First-principles data

Task: estimate the DFT-r2SCAN result for CaAl2Se2S2 in Cccm.
Answer: αe 2.35, e⁻ polaron binding energy 79 meV, Fröhlich α (holes) 2.05, polaron binding energy for holes 71 meV, m_pol (holes) 1.2 mₑ and mean LO phonon frequency ωLO 33 meV

Task: estimate the r2SCAN+SOC result for GaGeSb in P-3m1 (remark: The undoped crystal's own electrons and holes change the coefficient by 10 μV/K or more up to 10²⁰ per cm³ at 300 K, up to 10²⁰ at 600 K and up to 10²⁰ at 900 K, and the second set's often at heavier doping and lower temperature too. Those values hang on the overlap, and on giving electrons and holes the same relaxation time. r2SCAN can close a real gap. HSE06 gives these bands no gap).
Answer: S_undoped(300 K) with DOS scattering -24 μV K⁻¹, S_undoped(600 K) with DOS scattering -43 μV K⁻¹ and S_undoped(900 K) with DOS scattering -51 μV K⁻¹

Task: estimate the r2SCAN+rVV10 result for Ba2SrCaTe4 in P2/m (at 600 K).
Answer: lattice thermal conductivity κL 2.1 W/(m K), isotopically pure lattice thermal conductivity 2.2 W/(m K), κL at 100 nm grain size 1.6 W/(m K), thermal diffusivity of the lattice 2.0 mm²/s, volumetric heat capacity at constant volume 1.07 MJ/(m³ K) and anharmonic phonon linewidth as a percentage of phonon frequency (weighted by heat capacity) 3.3

Task: estimate the r2SCAN+rVV10 result for CsErS2 in R-3m.
Answer: rms vibrational amplitude of cesium along a single axis at T = 298 K 0.122 Å, rms vibrational amplitude of erbium along a single axis at T = 298 K 0.085 Å and rms vibrational amplitude of sulfur along a single axis at T = 298 K 0.090 Å

Task: estimate the DFT-r2SCAN result for Zr2B in R-3m.
Answer: ħω_p,a 4.2 eV and plasma frequency ωp along c 2.5 eV

Q: What does DFT-r2SCAN give for Ag2P3 in C2/m?
A: The theoretical band gap is 0.61 eV.

Task: estimate the HSE06+SOC result for Ta2PdS6 in C2/m.
Answer: lowest principal conductivity over scattering time at 300 K without doping 0.00077 ×10¹⁸ per Ω m s, lowest principal conductivity over scattering time at 600 K without doping 0.032 ×10¹⁸ per Ω m s and lowest principal conductivity over scattering time at 900 K without doping 0.13 ×10¹⁸ per Ω m s

Task: estimate the r2SCAN+SOC result for holes in the valence band of CrVO4-type TlPO4.
Answer: S (900 K, doping 1e+18 cm⁻³) 780 μV K⁻¹, S (900 K, doping 1e+19 cm⁻³) 584 μV K⁻¹, S (900 K, doping 1e+20 cm⁻³) 387 μV K⁻¹ and S (900 K, doping 1e+21 cm⁻³) 200 μV K⁻¹

Q: What does r2SCAN+rVV10 give for sulvanite Cu3NbTe4 in P-43m?
A: The average Cu vibrational frequency ωav is 139 1/cm, the average Nb vibrational frequency ωav is 209 1/cm and the average Te vibrational frequency ωav is 121 1/cm.

Q: What does HSE06+SOC give for holes in the valence band of CuGeON in Pmc21?
A: The S (600 K, doping 1e+18 cm⁻³) is 639 μV K⁻¹, the S (600 K, doping 1e+19 cm⁻³) is 441 μV K⁻¹, the S (600 K, doping 1e+20 cm⁻³) is 245 μV K⁻¹ and the S (600 K, doping 1e+21 cm⁻³) is 71 μV K⁻¹.

Task: estimate the r2SCAN+SOC result for holes in the valence band of tetragonal Ruddlesden-Popper Sr3Hf2O7.
Answer: peak relaxation-time-normalized power factor at 300 K 13 ×10¹⁰ W/(m K² s), peak relaxation-time-normalized power factor at 600 K 31 ×10¹⁰ W/(m K² s) and peak relaxation-time-normalized power factor at 900 K 40 ×10¹⁰ W/(m K² s)

Task: estimate the r2SCAN+U+rVV10 result for FeF4 in P21/c (at 300 K).
Answer: frequency at which the normalised accumulated lattice thermal conductivity reaches 50% 65 1/cm and frequency at which the normalised accumulated lattice thermal conductivity reaches 90% 364 1/cm

Task: estimate the r2SCAN+rVV10 result for NdTe in Fm-3m.
Answer: phonon contribution to the Helmholtz free energy (T = 50 K) 17 meV atom⁻¹, phonon contribution to the Helmholtz free energy (T = 100 K) 8 meV atom⁻¹, phonon contribution to the Helmholtz free energy (T = 200 K) -23 meV atom⁻¹, phonon contribution to the Helmholtz free energy (T = 298 K) -66 meV atom⁻¹, phonon contribution to the Helmholtz free energy (T = 600 K) -242 meV atom⁻¹ and phonon contribution to the Helmholtz free energy (T = 1000 K) -536 meV atom⁻¹

Task: estimate the r2SCAN+rVV10 result for Ta2Te3 in C2/m (at 600 K).
Answer: median group velocity of heat-carrying phonons along the direction of lowest thermal conductivity 1.2 km/s and median lifetime of heat-carrying phonons along the direction of lowest thermal conductivity 38 ps

Task: estimate the r2SCAN+SOC result for free carriers (electrons) in full-Heusler Ru2VGa (remark: The undoped crystal's own electrons and holes change the coefficient by 10 μV/K or more up to 10²¹ per cm³ at 300 K, up to 10²¹ at 600 K and up to 10²¹ at 900 K, and the second set's often at heavier doping and lower temperature too. Those values, of which some even have their sign reversed, hang on the overlap, and on giving electrons and holes the same relaxation time. HSE06 gives these bands no gap).
Answer: peak relaxation-time-normalized power factor at 300 K 0.060 ×10¹⁰ W/(m K² s), peak relaxation-time-normalized power factor at 600 K 0.18 ×10¹⁰ W/(m K² s) and peak relaxation-time-normalized power factor at 900 K 0.26 ×10¹⁰ W/(m K² s)

Q: What does DFT-r2SCAN give for the In 3d core level of In3Te4 in R-3m (reference: indium, in space group 139)?
A: The core-level binding energy referenced to the Fermi level is 444.03 eV, the XPS chemical shift is 0.13 eV, the initial-state core-level shift is 0.09 eV and the core-level shift due to final-state effects is 0.03 eV.

Task: estimate the DFT-r2SCAN result for Ca2PdO4 in Pbam (at 600 K).
Answer: a-axis lattice thermal conductivity of a single 100 nm grain 3.3 W/(m K), single-grain lattice thermal conductivity κl (b axis, 100 nm grain) 3.4 W/(m K) and intragrain lattice thermal conductivity along c for a grain size of 100 nm 9.3 W/(m K)

Q: What does DFT-r2SCAN give for ZnTiN2 in I-42d (remark: signs depend on the cell's orientation)?
A: The piezoelectric modulus e14 is -0.06 C m⁻² and the piezoelectric modulus e36 is -0.32 C m⁻².

Task: estimate the HSE06+SOC result for Sr3CrN3 in P63/m.
Answer: ratio of a-axis electrical conductivity to relaxation time at 300 K without doping 5.0 ×10¹⁸ per Ω m s, ratio of a-axis electrical conductivity to relaxation time at 600 K without doping 5.1 ×10¹⁸ per Ω m s, ratio of a-axis electrical conductivity to relaxation time at 900 K without doping 5.2 ×10¹⁸ per Ω m s, intrinsic σ/τ along c at 300 K 120 ×10¹⁸ per Ω m s, intrinsic σ/τ along c at 600 K 120 ×10¹⁸ per Ω m s and intrinsic σ/τ along c at 900 K 120 ×10¹⁸ per Ω m s

Task: estimate the DFT-r2SCAN result for Ru(TeO3)2 in P21/c (at 300 K).
Answer: a-axis lattice thermal conductivity of a single 100 nm grain 4.7 W/(m K), single-grain lattice thermal conductivity κl (b axis, 100 nm grain) 2.0 W/(m K) and intragrain lattice thermal conductivity along c for a grain size of 100 nm 3.0 W/(m K)

Q: What does DFT-r2SCAN give for KLi2BO3 in Pnma?
A: The largest ωLO among the polar modes is 1396 1/cm.

Task: estimate the r2SCAN and r2SCAN+rVV10 result for C5H5Cs in Pnma.
Answer: static dielectric constant κ 4.1

Task: estimate the DFT-r2SCAN result for AgCu2PS4 in Pmn21 (at 300 K).
Answer: frequency at which the normalised accumulated lattice thermal conductivity reaches 50% 30 1/cm and frequency at which the normalised accumulated lattice thermal conductivity reaches 90% 74 1/cm

Task: estimate the r2SCAN+U+rVV10 and HSE06 result for VO(SeO3)·H2O in P-1.
Answer: static dielectric constant κ 10.4

Task: estimate the r2SCAN+U result for NiMn2Ti3(PO4)6 in R3.
Answer: phonon contribution to the Helmholtz free energy (T = 50 K) 91 meV atom⁻¹, phonon contribution to the Helmholtz free energy (T = 100 K) 89 meV atom⁻¹, phonon contribution to the Helmholtz free energy (T = 200 K) 82 meV atom⁻¹, phonon contribution to the Helmholtz free energy (T = 298 K) 68 meV atom⁻¹, phonon contribution to the Helmholtz free energy (T = 600 K) -5 meV atom⁻¹ and phonon contribution to the Helmholtz free energy (T = 1000 K) -153 meV atom⁻¹

Q: What does DFT-r2SCAN give for Ca3MnN3 in Cmcm (at 300 K)?
A: The lattice thermal conductivity along the a axis is 6.3 W/(m K), the κL along b is 7.4 W/(m K) and the lattice thermal conductivity along the c axis is 9.1 W/(m K).

Q: What does r2SCAN+SOC give for free carriers (electrons) in Ag2CdSiTe2Se2 in C2 (remark: The undoped crystal's own electrons and holes change the coefficient by 10 μV/K or more up to 10¹⁸ per cm³ at 900 K, and the second set's often at heavier doping and lower temperature too. Those values hang on the gap, and on giving electrons and holes the same relaxation time. r2SCAN usually makes a gap too narrow. HSE06 gives these bands a gap of 1.18 eV)?
A: The peak relaxation-time-normalized power factor at 300 K is 1.9 ×10¹⁰ W/(m K² s), the peak relaxation-time-normalized power factor at 600 K is 8.6 ×10¹⁰ W/(m K² s) and the peak relaxation-time-normalized power factor at 900 K is 20 ×10¹⁰ W/(m K² s).

Task: estimate the DFT-r2SCAN result for Mn3Pd20P6 in Fm-3m.
Answer: rms vibrational amplitude of manganese along a single axis at T = 298 K 0.121 Å, rms vibrational amplitude of palladium along a single axis at T = 298 K 0.099 Å and rms vibrational amplitude of phosphorus along a single axis at T = 298 K 0.079 Å

Q: What does DFT-r2SCAN give for double perovskite Ba2YBiO6?
A: The shortest Bi–O bond length is 2.09 Å, the shortest Y–O bond length is 2.21 Å and the shortest Ba–O bond length is 3.04 Å.

Task: estimate the r2SCAN+rVV10 result for Ag2In2TeSe3 in C2 (at 300 K).
Answer: lattice thermal conductivity κL 0.67 W/(m K), isotopically pure lattice thermal conductivity 0.67 W/(m K), κL at 100 nm grain size 0.55 W/(m K), thermal diffusivity of the lattice 0.48 mm²/s, volumetric heat capacity at constant volume 1.38 MJ/(m³ K) and anharmonic phonon linewidth as a percentage of phonon frequency (weighted by heat capacity) 6.5

Task: estimate the DFT-r2SCAN result for NbRhSn in F-43m (at 600 K).
Answer: median mean free path Λ of thermal energy carriers 33 nm, median phonon group velocity (heat-carrying modes) 2.7 km/s and median lifetime of heat-carrying phonons 10 ps

Q: What does DFT-r2SCAN give for PtVO4 in I41md (remark: without LO-TO splitting)?
A: The highest Γ-point phonon frequency is 766 1/cm.